DFT results

With r²SCAN+D4, we obtain for Bi4Se4IBr3 (space group Cm) (remark: doubtful: it includes the strain energy of another functional's geometry) a ΔH_mix relative to BiSeI (P21/m) and BiSeBr (P21/m) of 1.371 meV atom⁻¹.